First-principles data

At the the study of a defect (r2SCAN, against HSE06's band edges) level, interstitial H in ZnIr2Se4 (Fd-3m) shows an E<sub>f</sub>(defect) at E<sub>F</sub> = (E<sub>V</sub> + E<sub>C</sub>)/2 for the most favorable chemical potentials of 1.99 eV.

According to HSE (25% exact exchange in Si, 33% in Ge) defect energies with mass action, Ge_(1−x)Si_x (x = 50%) doped with 10^19.5 cm⁻³ Ga and grown at 850 °C (remark: in holes, at the solubility limit) has a base-10 logarithm of the doping limit per cm³ of 20.21.

According to r2SCAN+D4, β-hafnium nitride iodide has an E<sub>form</sub> of -1.64 eV per atom.

At the r2SCAN+rVV10 level, a LaTiSbO<sub>6</sub>(2-1-12) slab (P312, No. 149) (against: Si) shows an ionization energy calculated with the slab's functional of 7.62 eV and an electron affinity (EA) from the exchange-correlation functional used for the slab of 4.14 eV.

According to our DFT code (r2SCAN, Freysoldt), a fourfold-coordinated vacancy in ZrO<sub>2</sub> at Δμ(O) = −1.7 eV has a first-electron lattice relaxation energy E<sub>rel</sub> of 1.15 eV, a vertical excitation energy of the first trapped electron to the conduction band edge of 2.77 eV, a U_eff of 0.372 eV and an E<sub>bind</sub> of 0.000 eV.

At the DFT (r2SCAN) level, Pt<sub>2</sub>HfAl (P6<sub>3</sub>/mmc, No. 194) shows a magnetization M of 0.00 Bohr magnetons per atom.

At the DFT code (PBEsol) level, Si: the Si(001) surface with 1 B, 2 P and 1 H added, structure 163b91 shows an energy change from the start of -0.30 eV.

At the DFT (r2SCAN) level, Na<sub>2</sub>Th<sub>5</sub>(CN<sub>2</sub>)<sub>2</sub>N<sub>6</sub> (P-3m1, No. 164) shows a ρ<sub>calc</sub> of 7.44 g/cm^3, an energy above the convex hull of competing phases of -41 meV/atom and a crystal binding energy relative to isolated atoms of 6.36 eV per atom.

At the DFT (PBE) level, a CuZnAs(211) slab (F-43m, No. 216) (remark: perhaps lowered by a distortion) shows a surface energy σ of 0.28 J/m2.

At the r2SCAN+U level, layered LiCrO2 (R-3m) shows a ρ<sub>calc</sub> of 4.33 g/cm^3 and an energy above the convex hull of competing phases of -139 meV/atom.

According to our DFT code (PBE), Pt/Rh(111) under +2% strain has a d-band centroid of -2.51 eV, a lowest swap energy with the first subsurface layer of 0.30 eV, a signed deviation of OH from the scaling relation of 0.13 eV, an oxygen reduction reaction (ORR) overpotential of 0.640 V and a HER overpotential of 0.16 V.

At the an optimally tuned hybrid (PBE-based) level, Li2BaSiSe4 (I-42m) shows a tuned short-range exact-exchange admixture of 37.9 % and a spread Ω of the Wannier function used in the optimal tuning of 2.53 Å².

At the DFT (r2SCAN) level, BeWN<sub>2</sub> (P6<sub>3</sub>mc, No. 186) shows a volume of 8.9 Å³ per atom.

According to rev-vdW-DF2, thorium tungstate (P-3m1, No. 164) has a calculated E<sub>g</sub> of 4.33 eV.

At the r2SCAN+rVV10 level, BiSbS<sub>3</sub> (Pnma, No. 62) shows a volume of 24.8 Å³ per atom.

According to VASP (HSE06 on PBE+U geometries), Hg in GaN has a defect energy level relative to the valence band maximum of 0.9931 eV, a decimal logarithm of the coefficient of hole capture of -11.1 cm³/s, a deep-level transient spectroscopy (DLTS) peak temperature of 569 K and a radiative electron-capture coefficient C<sub>n</sub> of 0.360 10⁻¹³ cm³/s.